{"compound": "Ba4Al5", "space_group": "P63/mmc", "method": "r2SCAN", "C11 [GPa]": 65.0, "C12 [GPa]": 10.0, "C13 [GPa]": 14.3, "C33 [GPa]": 56.4, "C44 [GPa]": 18.6}
{"compound": "tetragonal Nb5W4Mn", "space_group": "P4/mmm", "method": "r2SCAN", "C11 [GPa]": 335, "C12 [GPa]": 131, "C13 [GPa]": 136, "C33 [GPa]": 334, "C44 [GPa]": 50.5, "C66 [GPa]": 58.0}
{"compound": "orthorhombic Sr2Ru2GeN", "space_group": "Immm", "method": "r2SCAN", "C44 [GPa]": 16.4, "C55 [GPa]": 19.0, "C66 [GPa]": 53.9}
{"compound": "monoclinic Cu2C5NH4SBr", "space_group": "Pc", "method": "r2SCAN", "C11 [GPa]": 46.2, "C12 [GPa]": 14.5, "C13 [GPa]": 17.9, "C22 [GPa]": 92.5, "C23 [GPa]": 19.2, "C33 [GPa]": 28.2}
{"compound": "cubic Ca3Ni4Al4", "space_group": "I-43m", "method": "r2SCAN", "C11 [GPa]": 130, "C12 [GPa]": 57.1, "C44 [GPa]": 43.2}
{"compound": "tetragonal CaMn2Ge2", "space_group": "I4/mmm", "method": "r2SCAN", "C11 [GPa]": 142, "C12 [GPa]": 11.1, "C13 [GPa]": 38.3, "C33 [GPa]": 147, "C44 [GPa]": 46.8, "C66 [GPa]": 36.4}
{"compound": "orthorhombic LaIrAl", "space_group": "Pnma", "method": "r2SCAN", "C11 [GPa]": 145, "C12 [GPa]": 93.9, "C13 [GPa]": 68.4, "C22 [GPa]": 146, "C23 [GPa]": 96.9, "C33 [GPa]": 123}
{"compound": "tetragonal Sr3Ge2O7", "space_group": "I4/mmm", "method": "r2SCAN", "C11 [GPa]": 265, "C12 [GPa]": 88.3, "C13 [GPa]": 97.9, "C33 [GPa]": 273, "C44 [GPa]": 91.4, "C66 [GPa]": 128}
{"compound": "KPO2F2", "space_group": "Pnma", "method": "r2SCAN", "C11 [GPa]": 18.8, "C12 [GPa]": 21.1, "C13 [GPa]": 14.5, "C22 [GPa]": 42.1, "C23 [GPa]": 19.5, "C33 [GPa]": 25.8}
{"compound": "rhombohedral V3Fe4Zn", "space_group": "R-3m", "method": "r2SCAN", "C11 [GPa]": 243, "C12 [GPa]": 88.7, "C13 [GPa]": 54.0, "C33 [GPa]": 273, "C44 [GPa]": 71.8, "C14 [GPa]": -21.9}
{"compound": "orthorhombic ordered Ba0.25Sr0.25Ca0.5", "space_group": "Cmcm", "method": "r2SCAN", "C44 [GPa]": 6.5, "C55 [GPa]": 8.1, "C66 [GPa]": 8.1}
{"compound": "cubic LaCrO3 (lanthanum chromium oxide)", "space_group": "Pm-3m", "method": "r2SCAN+U", "C11 [GPa]": 409, "C12 [GPa]": 99.1, "C44 [GPa]": 102}
{"compound": "monoclinic BaSrNi", "space_group": "P2_1/m", "method": "r2SCAN+rVV10", "C46 [GPa]": 1.4}
{"compound": "monoclinic Pt3Ge", "space_group": "C2/m", "method": "r2SCAN", "C44 [GPa]": 48.3, "C55 [GPa]": 73.4, "C66 [GPa]": 69.8, "C15 [GPa]": -11.6, "C25 [GPa]": -0.4, "C35 [GPa]": -24.6}
{"compound": "LaAu2Sb", "space_group": "Pmmn", "method": "r2SCAN", "C11 [GPa]": 125, "C12 [GPa]": 72.1, "C13 [GPa]": 74.3, "C22 [GPa]": 84.8, "C23 [GPa]": 73.4, "C33 [GPa]": 67.3}
{"compound": "monoclinic SrMg3Ge2", "space_group": "C2/m", "method": "r2SCAN", "C44 [GPa]": 39.9, "C55 [GPa]": 34.7, "C66 [GPa]": 31.4, "C15 [GPa]": 2.8, "C25 [GPa]": -5.0, "C35 [GPa]": 0.5}
{"compound": "trigonal YGaTeO6", "space_group": "P-31c", "method": "r2SCAN", "C11 [GPa]": 302, "C12 [GPa]": 134, "C13 [GPa]": 103, "C33 [GPa]": 204, "C44 [GPa]": 86.1, "C15 [GPa]": 26.9}
{"compound": "monoclinic Sr2ZnMoO6", "space_group": "P2_1/c", "method": "r2SCAN", "C44 [GPa]": 75.3, "C55 [GPa]": 80.3, "C66 [GPa]": 39.7, "C15 [GPa]": -2.9, "C25 [GPa]": 0.1, "C35 [GPa]": 1.2}
{"compound": "cubic ScHfPd2", "space_group": "Fm-3m", "method": "r2SCAN", "C11 [GPa]": 176, "C12 [GPa]": 123, "C44 [GPa]": 45.0}
{"compound": "rhombohedral La3ScS6", "space_group": "R-3", "method": "r2SCAN+rVV10", "C15 [GPa]": 4.0}
{"compound": "AuScSnTe3", "space_group": "P21/m", "method": "r2SCAN+rVV10", "C11 [GPa]": 67.3, "C12 [GPa]": 16.9, "C13 [GPa]": 19.3, "C22 [GPa]": 69.5, "C23 [GPa]": 20.1, "C33 [GPa]": 59.0}
{"compound": "monoclinic Y3Rh7P4", "space_group": "C2/m", "method": "r2SCAN", "C11 [GPa]": 289, "C12 [GPa]": 131, "C13 [GPa]": 119, "C22 [GPa]": 257, "C23 [GPa]": 129, "C33 [GPa]": 274}
{"compound": "rhombohedral Ca2AuN", "space_group": "R3m", "method": "r2SCAN", "C11 [GPa]": 105, "C12 [GPa]": 41.5, "C13 [GPa]": 35.5, "C33 [GPa]": 113, "C44 [GPa]": 29.5, "C14 [GPa]": 0.4}
{"compound": "monoclinic CaNi3P2", "space_group": "C2/m", "method": "r2SCAN", "C44 [GPa]": 73.0, "C55 [GPa]": 82.4, "C66 [GPa]": 76.6, "C15 [GPa]": -30.3, "C25 [GPa]": 10.2, "C35 [GPa]": -3.1}